Computed values

1. Co7Ir in Fm-3m: r2SCAN stiffness coefficient c11 288 GPa, stiffness coefficient c12 172 GPa, stiffness coefficient c44 158 GPa
2. monoclinic Pd5Se2 in C2/c: r2SCAN stiffness coefficient c11 166 GPa, stiffness coefficient c12 116 GPa, stiffness coefficient c13 111 GPa, stiffness coefficient c22 160 GPa, stiffness coefficient c23 115 GPa, stiffness coefficient c33 161 GPa
3. triclinic CoMnP2O7 in P1: r²SCAN+U stiffness coefficient c44 67.7 GPa, stiffness coefficient c55 70.1 GPa, stiffness coefficient c66 72.4 GPa, stiffness coefficient c14 -4.2 GPa, stiffness coefficient c15 5.1 GPa, stiffness coefficient c16 3.6 GPa
4. C32H24Br4N8O10Zn in P-1: r²SCAN+rVV10 stiffness coefficient c24 7.7 GPa, stiffness coefficient c25 -0.9 GPa, stiffness coefficient c26 0.8 GPa, stiffness coefficient c34 10.4 GPa, stiffness coefficient c35 2.8 GPa, stiffness coefficient c36 2.3 GPa
5. orthorhombic TaRhPd in Cmcm: r2SCAN stiffness coefficient c11 250 GPa, stiffness coefficient c12 233 GPa, stiffness coefficient c13 226 GPa, stiffness coefficient c22 357 GPa, stiffness coefficient c23 146 GPa, stiffness coefficient c33 361 GPa
6. monoclinic SrLaO2(O2) in Cm: r2SCAN stiffness coefficient c11 127 GPa, stiffness coefficient c12 76.6 GPa, stiffness coefficient c13 39.4 GPa, stiffness coefficient c22 126 GPa, stiffness coefficient c23 39.0 GPa, stiffness coefficient c33 86.7 GPa
7. hexagonal Ti4AlC2As in P-6m2: r2SCAN stiffness coefficient c11 250 GPa, stiffness coefficient c12 118 GPa, stiffness coefficient c13 99.8 GPa, stiffness coefficient c33 282 GPa, stiffness coefficient c44 128 GPa
8. tetragonal manganese(II) borohydride in I4_1/acd: r2SCAN stiffness coefficient c11 44.9 GPa, stiffness coefficient c12 14.6 GPa, stiffness coefficient c13 25.9 GPa, stiffness coefficient c33 62.7 GPa, stiffness coefficient c44 21.8 GPa, stiffness coefficient c66 7.6 GPa